Simulation summary

Q: What does DFT (r2SCAN) give for an O atom (bonded to 1 Ga and 2 Zn; 2.69 Å from the defect) at interstitial H (charge -1; as a hydroxyl; nearest metals Zn at 2.6 Å, Zn at 2.7 Å, In at 2.7 Å, In at 2.9 Å and Zn at 3.4 Å) in non-crystalline InGaZnO₄ (remark: not checked against measurements; a learned potential made the glass; it may ionize in a larger cell; metals trap two of the electrons, and in HSE06 such forms are almost never as stable as charge +1; without the cell's charged background, about 0.2 eV higher per unit of positive charge; with the core hole its sign may differ)?
A: The O 1s binding energy shift in the initial-state approximation, relative to the O mean in the pristine film is 0.36 eV and the O 1s BE shift (initial state only, same atom, defective minus pristine) is -0.07 eV.